## ZrNiBi in F-43m, (110) surface, 6.6 Å film
r²SCAN+rVV10 results
calculated band gap: 0.00 eV

## PtTe2 in P-3m1, Pb substituting for Pt, 1 in 9
OFR2 results
remark: doubtful: it includes the strain energy of another functional's geometry
substitutional energy: 1.71 eV

## SnIn3Ni4Cu8 in I4mm, No. 107
SOGGA11 results
remark: doubtful: it includes the strain energy of another functional's geometry
ΔE_mix vs. P4/nmm Cu2NiSn and P4/nmm Cu2NiIn: -0.363 meV atom⁻¹

## ZnCu2Au, thin film exposing the (110) face, ~9 Å thick ({101} of the parent tetragonal lattice), outermost Au replaced by Ag
GGA-PBEsol results
average nearest-neighbor distance: 2.565 Å
geometric thickness (center to center of the outermost atoms): 6.802 Å
distance from a substituent to the closest unsubstituted atom of the slab: 2.690 Å

## Co8Mo in I4/mmm, No. 139
r²SCAN results
remark: doubtful; without LO-TO splitting
maximum zone-center phonon frequency (no LO-TO splitting): 274 cm^-1

## Sr2P in R-3m, No. 166, (11-20) surface plane, d_slab = 8.8 Å
MS-B86bl results
VBM depth below vacuum: 2.25 eV

## HfPdZn4 in P6/mmm, neutral N interstitial, 36-atom cell, from the pure elements
HSE results
remark: doubtful: it includes the strain energy of another functional's geometry
defect formation enthalpy ΔHf: -0.31 eV

## GaZn2AgSe4 in Pm, No. 6, Br substituting for Se (BrSe) (next to 1 Ga and 3 Zn), sublattice concentration 1/16
DFT-LDA results
remark: doubtful: it includes the strain energy of another functional's geometry
substitutional energy: 0.50 eV

## OsCo3V4 in Im-3m, No. 229
r²SCAN results
bulk modulus K: 232 GPa

## IrRh2Pt in P4/mmm, (110) surface, 3.8 Å film
r²SCAN results
calculated band gap: 0.00 eV

## MoSi2-type PdTi2, (101) surface plane, d_slab = 8.8 Å
MACE-MPA-0 (machine-learned potential) results
surface energy per unit area: 1.98 J m⁻²

## CuPtPS2 in Cmc21, No. 36, neutral antisite Cu on the Pt sublattice (CuPt), 30-atom supercell
HSE results
calculated largest eigenvalue gap in the neighborhood of the Fermi level: 0.480 eV
calculated HOMO-LUMO energy gap ΔEHL: 0.000 eV

## SrMgAuAg in R3m, La substituting for Sr, 1 in 13
r²SCAN+SOC results
density of states within about 0.4 eV of the Fermi energy: 0.437 states/eV per atom

## AlGa6InN8 in F-43m, No. 216, neutral Ga vacancy (VGa), pure-element reservoirs, 32-atom supercell
MACE-MPA-0 (machine-learned potential) results
defect formation enthalpy ΔHf: 6.65 eV

## NiAl12 in Im-3, (001) surface, 7.5 Å film
r²SCAN+rVV10 results
calculated band gap: 0.00 eV

## Nb2CSi in P63/mmc, No. 194, (11-20) surface plane, d_slab = 4.8 Å
r²SCAN results
calculated band gap: 0.00 eV